Crystal, Symmetry, Functional, Formation energy [eV per atom], expt.
LiOH, "P4/nmm, no. 129", HSEsol, -1.64, formation enthalpy = -484.93 kJ/mol (298.15 K)